SevenNet-0 (machine-learned potential) gives tetragonal AuAlZn (P4/nmm, #129) ((3,3) superlattice) an energy of formation of -0.31 eV per atom. PBEsol predicts that monoclinic Ni2GaSnAl (P2/m, #10) ((1,1) superlattice) has an energy of formation of -0.41 eV per atom. RPA@r²SCAN predicts that rhombohedral GeZrO3 (R3m, #160) has an energy of formation of -2.57 eV per atom. PBEsol gives monoclinic Zr6Ga2CN (C2/m, #12) ((1,1) superlattice) an energy of formation of -0.97 eV per atom. PBEsol predicts that trigonal ScInTe2 (P-3m1, #164) ((3,3) superlattice) has an energy of formation of -0.77 eV per atom. r2SCAN predicts that tetragonal HfTiCo2Pd2In2 (P4/nmm, #129) ((2,2) superlattice) (remark: doubtful: it includes the strain energy of another functional's geometry) has an energy of formation of -0.48 eV per atom. r2SCAN predicts that L12 Ni3Sn has an energy of formation of -0.14 eV per atom. Experiment gives Ni3Sn (P63/mmc) a formation enthalpy of -97.3 kJ/mol (298 K). r2SCAN predicts that rhombohedral Ta2Nb2C3 (R3m, #160) ((4,4) superlattice) has an energy of formation of -0.73 eV per atom. MACE-MPA-0 (machine-learned potential) gives FeNi4 (I4/m) an energy of formation of -0.06 eV per atom. rMS-RPBEl predicts that orthorhombic Ba2Sr2Hg3Ga (Pmm2, #25) ((1,1) superlattice) (remark: doubtful: it includes the strain energy of another functional's geometry) has an energy of formation of -0.48 eV per atom. PBEsol predicts that trigonal Co2Al2Ge (P-3m1, #164) has an energy of formation of -0.45 eV per atom. PBEsol gives tetragonal TiCoPdIn (P4/nmm, #129) an energy of formation of -0.46 eV per atom.